Simulation summary

DFT (r2SCAN) predicts that the Frank partial of vacancy type in InP (No. 216) ((111) stacking fault bounded by 1/3⟨111⟩ partials running along ⟨110⟩, minimum-energy core found, arrayed dipoles with a core-to-core spacing of 18 Å) (remark: the same calculation in HSE06 missed its lab check) has a highest filled level above the bulk valence band (over both cores, with a bulk gap of 1.03 eV) of 0.10 eV and a lowest empty level above the bulk valence band (over both cores, with a bulk gap of 1.03 eV) of 1.04 eV.
dielectric-dependent r2SCAN hybrid on r2SCAN geometries gives the perfect screw dislocation in AlSb (F-43m) (Burgers vector 1/2⟨110⟩, line along ⟨110⟩, core structure: shuffle set, in the middle of a six-membered ring, dipole array with cores 21 Å apart) (remark: the same calculation in HSE06 missed its lab check) a highest filled level above the bulk valence band (with a bulk gap of 1.92 eV) of 0.23 eV and a lowest empty level above the bulk valence band (with a bulk gap of 1.92 eV) of 1.45 eV.